First-principles data

Formula	Space group	Theory	Remark	ΔE_mix vs. Fddd RuAl₂ and Fddd RuGa₂ [meV per atom]
ordered RuAl₁.₅Ga₀.₅	C2	HSE	doubtful: two programs disagree under PBEsol	-5.813